Simulation summary

r2SCAN meta-GGA predicts that Mn2GaPo (P4/nmm) has a ΔHf of -0.19 eV/atom.

r2SCAN meta-GGA gives rhombohedral Cr3HfScAs5 (R3m) a ΔHf of -0.79 eV/atom.

r2SCAN meta-GGA predicts that rhombohedral ZrSrN2 (R-3m) has a ΔHf of -1.56 eV/atom.

rev-vdW-DF2 gives rhombohedral As2TeSe2 (R-3m) a ΔHf of 0.01 eV/atom.

r2SCAN+rVV10 predicts that AlSn2Bi (Pmm2) has a ΔHf of 0.19 eV/atom.

r2SCAN+rVV10 predicts that orthorhombic NiMo5P2 (Ima2) has a ΔHf of -0.31 eV/atom.

HSE06 hybrid DFT gives Sr3Mn2Sc2As2O5 (I4/mmm) a ΔHf of -2.50 eV/atom.

r2SCAN meta-GGA predicts that tetragonal MnCaO2 (I-42d) has a ΔHf of -2.45 eV/atom.

r2SCAN meta-GGA predicts that orthorhombic NbLaO3 (Pca2_1) has a ΔHf of -3.23 eV/atom.

r2SCAN+rVV10 gives rhombohedral hafnium oxynitrate (HfO(NO3)2) (R-3) a ΔHf of -1.28 eV/atom.

r2SCAN+rVV10 gives orthorhombic NiSi2S5 (Cmcm) (spin polarization neglected) a ΔHf of -0.64 eV/atom.

r2SCAN+U gives triclinic Fe16Mn7O32 (P-1) a ΔHf of -1.76 eV/atom.

r2SCAN+rVV10 predicts that monoclinic Sc3LaO6 (P2_1/c) (spin polarization neglected) has a ΔHf of -3.86 eV/atom.

r2SCAN meta-GGA gives tetragonal Sn2Ir11RhSc2B2 (P4/mmm) a ΔHf of -0.52 eV/atom.

r2SCAN+U+rVV10 gives orthorhombic In3ScFe3MnO12 (Pmma) a ΔHf of -2.09 eV/atom.

r2SCAN meta-GGA gives monoclinic RuGa2O5 (C2/c) a ΔHf of -1.72 eV/atom.

r2SCAN+U+rVV10 predicts that Ni2MnO6 (P-31m) has a ΔHf of -1.02 eV/atom.

r2SCAN meta-GGA gives rhombohedral MoScN2 (R-3m) (spin polarization neglected) a ΔHf of -1.29 eV/atom.

r2SCAN+U gives monoclinic AlMo2B3O9 (C2/c) a ΔHf of -2.58 eV/atom.

r2SCAN meta-GGA gives monoclinic Pd7Co2Te6 (C2) a ΔHf of -0.27 eV/atom.

r2SCAN meta-GGA predicts that hexagonal AlBe2LiP2Se (P6_3) has a ΔHf of -0.69 eV/atom.

r2SCAN meta-GGA gives trigonal Hf3Al2N5 (P3m1) a ΔHf of -1.62 eV/atom.

r2SCAN+rVV10 predicts that orthorhombic CoMo2As3 (Pnma) has a ΔHf of -0.24 eV/atom.

r2SCAN meta-GGA predicts that tetragonal BiCdLaO (P4/nmm) has a ΔHf of -1.82 eV/atom.